When thermal atomic layer deposition of CoSi2 from sequential pulses of cyclopentadienylcobalt dicarbonyl and Si3H8 on the Co/Si-terminated CoSi2(110) surface (doses: 10 Pa for 2 s then 100 Pa for 10 s, with 5 s purges) is calculated with a mean-field microkinetic model on optB88-vdW//rev-vdW-DF2 (worse than guessing on published processes) (remark: this model missed its lab check; the precursor already loosens a ligand as it lands; the model has no sink for the precursor's carbon, so any that stays limits growth; no growth of CoSi2, with solid C favoured; that may be false, as this functional puts deposition too far uphill), the net Co GPC at 400 °C is 0.00 atoms/nm² and the net Si GPC at 400 °C is 0.00 atoms/nm².
When a Mg–S defect pair (Mg(Ga)–S(As)) in cubic GaAs (charge state 0) is calculated with r2SCAN (remark: such values missed their lab check, which had only other elements; one k-point can split like atoms by about 0.3 eV), the initial-state chemical shift of the Ga 2p binding energy with respect to the defect-free host, averaged over 3 atoms located 3.0 Å from the center of the defect is 0.47 eV and the initial-state chemical shift of the Ga 2p binding energy with respect to the defect-free host, averaged over 2 atoms located 4.3 Å from the center of the defect is -0.11 eV.
When the aqueous cleavage of the Si-O bond of Si(OH)3-OH by water (helped by NH4⁺) (associative attack at 1 molar etchant, with 3 more water molecules included explicitly) is calculated with r2SCAN-D4/SMD//B3LYP-D4 (remark: this method missed its lab check; the change with temperature is unreliable), the log₁₀(k_TST/s⁻¹) per bond (80 °C, [etchant] = 1 M) is -0.2.
We ran r2SCAN on an In atom (bonded to 6 O; 3.98 Å from the defect) at two interstitial H from a split H2 (charge 0; as one H on metal and a hydroxyl; the metals nearest to either H are Zn at 1.8 Å, In at 2.0 Å, Zn at 2.5 Å, In at 2.6 Å and In at 2.6 Å) in amorphous indium-zinc oxide (2:1 In:Zn) (remark: such values missed their lab check, which had only other elements; a learned potential made the glass; the sign means little, as η is near 1) and found that its nuclear quadrupole interaction constant C_Q(¹¹⁵In) is -156 MHz and its EFG asymmetry parameter η is 0.97.
We ran r2SCAN ΔSCF on a Hf atom (bonded to 7 O at 2.03 to 2.57 Å; bonded to the added O; 2.9 Å into the monoclinic HfO2(010) from the electrode's outer plane) at interstitial O (1.9 Å into the monoclinic HfO2(010) from the electrode's outer plane) in a stack of monoclinic HfO2(010) between Pt(111) electrodes (remark: atoms' shifts narrowly missed their lab check; one small model of the interface; the frozen core made Hf's shifts 21% too large in test molecules) and found that its Hf 4f CLS vs. the same atom with the defect absent is -0.20 eV.
We ran LAK on r2SCAN geometries on a Ga atom (bonded to 4 O; 2.79 Å from the defect) at an O vacancy with one H 4.2 Å away (charge -1; as H on metal; the missing O was bonded to 2 In and 1 Zn; the metals nearest to the vacant site are In at 1.6 Å, In at 1.8 Å, Zn at 2.2 Å, Zn at 2.6 Å and In at 3.4 Å) in a-InGaZnO4 (low density, 5.24 g/cc) (remark: such values missed their lab check; a learned potential made the glass; metals trap two of the electrons, and in HSE06 such forms are almost never as stable as charge +1) and found that its ⁷¹Ga NMR quadrupolar coupling parameter C_Q is 20.6 MHz.
When a S–vacancy defect pair (S(O)–v(O)) in monoclinic HfO2 (O sites: CN = 3 to Hf, d_avg = 2.08 Å, and CN = 3 to Hf, d_avg = 2.08 Å, M = 1 μB (q = +3), 0 μB (q = +2), metastable at q = +3) is calculated with r2SCAN (remark: it has rearranged away from the named sites; one charge is never the lowest (negative U); the host also self-traps holes; such barriers missed their lab check, and real ones can be far lower), the classical activation energy for hole capture at charge +2, from the CC diagram is 0.18 eV.
We ran ωB97M-V/SMD//B3LYP-D4 on the aqueous cleavage of the Si-Si bond of SiF-Si at a corner of a ten-atom cage cut from silicon and capped with H, as on a (111) face (a cluster model of silicon) by acid hydrolysis with H3O⁺ (associative attack at 1 molar etchant, with 3 more water molecules included explicitly) (remark: this method missed its lab check; in ωB97M-V/SMD it lies below a neighboring minimum, so is no barrier from that side; probably too high, as the hydronium must stay beside the bond) and found that its Gibbs free energy of TS3 (2 H transfers) relative to the separated reactants at 25 °C is 161.8 kJ/mol.